At the r2SCAN level, the nearest metal to an H on metal at interstitial H (charge -1) in a-In–Ga–Zn–O with cation ratio In:Ga:Zn = 2:1:3 (remark: such values missed their lab check, which had only other elements; a learned potential made the glass; some sites include a lasting rearrangement of the glass; most sites probably have a lower form) shows a size of the quadrupole coupling C_Q of ¹¹⁵In (mean over 6 sites where that is In) of 333 MHz, a size of the quadrupole coupling C_Q of ¹¹⁵In (lowest of 6 sites where that is In) of 121 MHz, a size of the quadrupole coupling C_Q of ¹¹⁵In (highest of 6 sites where that is In) of 470 MHz, a scatter (1σ) of the size of the quadrupole coupling C_Q of ¹¹⁵In (over 6 sites where that is In) of 117 MHz, a size of the quadrupole coupling C_Q of ¹¹⁵In (mean over the 3 sites where it's bonded to 4 O and 1 H) of 357 MHz and a size of the quadrupole coupling C_Q of ¹¹⁵In (mean over the 3 sites where it's bonded to 5 O and 1 H) of 309 MHz.
At the r2SCAN level, a metal with a share of the trapped electrons at interstitial H (charge -1; with two electrons trapped on metals) in a-In–Ga–Zn–O with cation ratio In:Ga:Zn = 5:1:3 (remark: such values missed their lab check, which had only other elements; a learned potential made the glass; most sites may ionize in a larger cell; some sites aren't minima in HSE06; most sites include a lasting rearrangement of the glass; most sites are probably less stable than at charge +1) shows a size of the quadrupole coupling C_Q of ¹¹⁵In (mean over 32 sites where that is In) of 233 MHz, a size of the quadrupole coupling C_Q of ¹¹⁵In (lowest of 32 sites where that is In) of 77 MHz, a size of the quadrupole coupling C_Q of ¹¹⁵In (highest of 32 sites where that is In) of 422 MHz, a scatter (1σ) of the size of the quadrupole coupling C_Q of ¹¹⁵In (over 32 sites where that is In) of 83 MHz, a size of the quadrupole coupling C_Q of ¹¹⁵In (mean over the 8 sites where it's bonded to 3 O) of 314 MHz and a size of the quadrupole coupling C_Q of ¹¹⁵In (mean over the 17 sites where it's bonded to 4 O) of 209 MHz.
At the HSE06 on r²SCAN geometries level, the metal atom (of those within 4 Å) whose 1s level changes most at an O vacancy (charge +2) in amorphous In-Ga mixed oxide with a molar In-to-Ga ratio of 3:1 (remark: such values missed their lab check, which had only other elements; a learned potential made the glass; some sites aren't minima in HSE06; some sites include a lasting rearrangement of the glass) shows a size of the quadrupole coupling C_Q of ¹¹⁵In (mean over 27 sites where that is In) of 268 MHz, a size of the quadrupole coupling C_Q of ¹¹⁵In (lowest of 27 sites where that is In) of 97 MHz, a size of the quadrupole coupling C_Q of ¹¹⁵In (highest of 27 sites where that is In) of 485 MHz, a scatter (1σ) of the size of the quadrupole coupling C_Q of ¹¹⁵In (over 27 sites where that is In) of 92 MHz, a size of the quadrupole coupling C_Q of ¹¹⁵In (mean over the 6 sites where it's bonded to 4 O) of 323 MHz and a size of the quadrupole coupling C_Q of ¹¹⁵In (mean over the 16 sites where it's bonded to 5 O) of 271 MHz.
According to LAK on r²SCAN geometries, the nearest metal to an H on metal at an O vacancy holding one H (charge -1; with two electrons trapped on metals) in a-In–Ga–Zn–O with cation ratio In:Ga:Zn = 3:2:1 (remark: such values missed their lab check, which had only other elements; a learned potential made the glass; most sites may ionize in a larger cell; some sites include a lasting rearrangement of the glass; most sites are probably less stable than at charge +1) has a size of the quadrupole coupling C_Q of ¹¹⁵In (mean over 12 sites where that is In) of 265 MHz, a size of the quadrupole coupling C_Q of ¹¹⁵In (lowest of 12 sites where that is In) of 53 MHz, a size of the quadrupole coupling C_Q of ¹¹⁵In (highest of 12 sites where that is In) of 519 MHz, a scatter (1σ) of the size of the quadrupole coupling C_Q of ¹¹⁵In (over 12 sites where that is In) of 152 MHz, a size of the quadrupole coupling C_Q of ¹¹⁵In (mean over the 9 sites where it's bonded to 4 O and 1 H) of 303 MHz and a size of the quadrupole coupling C_Q of ¹¹⁵In (mean over the 3 sites where it's bonded to 5 O and 1 H) of 151 MHz.
At the LAK on r²SCAN geometries level, a metal with a share of the trapped electrons at an O vacancy holding one H (charge -1; with two electrons trapped on metals) in a-InGaZnO4 obtained at a quenching rate of 270 K ps⁻¹ (remark: such values missed their lab check, which had only other elements; a learned potential made the glass; most sites may ionize in a larger cell; some sites aren't minima in HSE06; most sites include a lasting rearrangement of the glass; most sites are probably less stable than at charge +1) shows a size of the quadrupole coupling C_Q of ¹¹⁵In (mean over the 7 sites where it's bonded to 5 O) of 273 MHz.
At the HSE06 on r²SCAN geometries level, the nearest metal to an H on metal at an O vacancy holding two H (charge 0) in a-In–Ga–Zn–O with cation ratio In:Ga:Zn = 2:3:1 (remark: such values missed their lab check, which had only other elements; a learned potential made the glass; some sites include a lasting rearrangement of the glass) shows a size of the quadrupole coupling C_Q of ¹¹⁵In (mean over 5 sites where that is In) of 247 MHz, a size of the quadrupole coupling C_Q of ¹¹⁵In (lowest of 5 sites where that is In) of 143 MHz, a size of the quadrupole coupling C_Q of ¹¹⁵In (highest of 5 sites where that is In) of 323 MHz and a scatter (1σ) of the size of the quadrupole coupling C_Q of ¹¹⁵In (over 5 sites where that is In) of 69 MHz.
At the LAK on r²SCAN geometries level, a metal with a share of the trapped electrons at an O vacancy (charge 0) in a-In–Ga–Zn–O with cation ratio In:Ga:Zn = 1:1:2 (remark: such values missed their lab check, which had only other elements; a learned potential made the glass; some sites may ionize in a larger cell; some sites aren't minima in HSE06; some sites include a lasting rearrangement of the glass) shows a size of the quadrupole coupling C_Q of ¹¹⁵In (mean over 17 sites where that is In) of 265 MHz, a size of the quadrupole coupling C_Q of ¹¹⁵In (lowest of 17 sites where that is In) of 94 MHz, a size of the quadrupole coupling C_Q of ¹¹⁵In (highest of 17 sites where that is In) of 438 MHz, a scatter (1σ) of the size of the quadrupole coupling C_Q of ¹¹⁵In (over 17 sites where that is In) of 103 MHz, a size of the quadrupole coupling C_Q of ¹¹⁵In (mean over the 12 sites where it's bonded to 4 O) of 273 MHz and a size of the quadrupole coupling C_Q of ¹¹⁵In (mean over the 3 sites where it's bonded to 5 O) of 179 MHz.
According to r2SCAN, the nearest metal to an H on metal at an O vacancy holding one H (charge -1; with two electrons trapped on metals) in a-In–Ga–Zn–O with cation ratio In:Ga:Zn = 10:1:1 (remark: such values missed their lab check, which had only other elements; a learned potential made the glass; most sites may ionize in a larger cell; some sites aren't minima in HSE06; some sites include a lasting rearrangement of the glass; most sites are probably less stable than at charge +1) has a size of the quadrupole coupling C_Q of ¹¹⁵In (mean over 17 sites where that is In) of 246 MHz, a size of the quadrupole coupling C_Q of ¹¹⁵In (lowest of 17 sites where that is In) of 69 MHz, a size of the quadrupole coupling C_Q of ¹¹⁵In (highest of 17 sites where that is In) of 437 MHz, a scatter (1σ) of the size of the quadrupole coupling C_Q of ¹¹⁵In (over 17 sites where that is In) of 104 MHz, a size of the quadrupole coupling C_Q of ¹¹⁵In (mean over the 11 sites where it's bonded to 4 O and 1 H) of 253 MHz and a size of the quadrupole coupling C_Q of ¹¹⁵In (mean over the 6 sites where it's bonded to 5 O and 1 H) of 233 MHz.
According to r2SCAN, the metal atom (of those within 4 Å) whose 1s level changes most at an O vacancy (charge +2) in amorphous In-Ga-Zn oxide (In:Ga:Zn = 1:2:1) (remark: such values missed their lab check, which had only other elements; a learned potential made the glass; some sites aren't minima in HSE06; some sites include a lasting rearrangement of the glass) has a size of the quadrupole coupling C_Q of ¹¹⁵In (mean over 6 sites where that is In) of 231 MHz, a size of the quadrupole coupling C_Q of ¹¹⁵In (lowest of 6 sites where that is In) of 156 MHz, a size of the quadrupole coupling C_Q of ¹¹⁵In (highest of 6 sites where that is In) of 314 MHz and a scatter (1σ) of the size of the quadrupole coupling C_Q of ¹¹⁵In (over 6 sites where that is In) of 65 MHz.